| Crystal | Case | Method | Remark | Result |
|---|---|---|---|---|
| a free-standing (100) film of 6 cation layers cut from brookite (Pbca) TiO2 | indexed on a 9.2 × 5.4 × 5.1 Å cell, with 4 H2O taken up on each face per 28 Å² cell | one-shot HSE06 on r²SCAN+rVV10 orbitals and geometries | not checked against measurements; these methods wrongly put other TiO2 phases below rutile | energy above the bulk rutile polymorph (P42/mnm) plus free H₂O at 0 K -254.7 meV per cation; bulk energy of the corresponding polymorph with respect to rutile (P42/mnm) -42.7 meV per cation |
| a free-standing (101) film of 6 cation layers cut from rutile (P42/mnm) GeO2 | 2×1 cell, with 5 H2O taken up on each face per 46 Å² cell | PBEsol on r²SCAN+rVV10 geometries | not checked against measurements | energy above the bulk rutile polymorph (P42/mnm) plus free H₂O at 0 K -190.3 meV per cation |